Computed values

Crystal	Case	Method	Remark	ε∞,aa	Relative permittivity at optical frequencies for E ∥ b	High-frequency dielectric constant along c
perovskite CaTiO3 with 1 Nd for Ca and 1 Al for Ti in 8 formula units	one quasi-random cell, stress-free, space group P1, pseudocubic axes a ≤ b ≤ c	DFT (PBEsol)	the same calculation in PBEsol on the r2SCAN+rVV10 structure missed its lab check	5.91	5.95	5.86
rutile TiO2 with 2 Ga for Ti and 1 W for Ti in 16 formula units	lowest arrangement found, stress-free, space group Fmm2, the ideal rutile cell's axes a ≤ b	PBEsol on r²SCAN+rVV10 geometries	this method missed its lab check	6.84	6.84	8.09
Sr-deficient perovskite SrHfO3 with 1 Sr-site vacancy and 2 Sr-site Gd per 8 f.u.	lowest in energy of the configurations tested, no applied stress, space group Pm, referred to pseudocubic axes a ≤ b ≤ c	DFT (PBEsol)	the same calculation in PBEsol on the r2SCAN+rVV10 structure missed its lab check	4.41	4.43	4.51
SrZrO3–BaZrO3 perovskite superlattice with (111) orientation	cation planes per layer: 2/2, stress: 0, space group: P-1, axes: pseudocubic, a ≤ b ≤ c	PBEsol on r²SCAN+rVV10 geometries	this method missed its lab check	4.80	4.82	4.82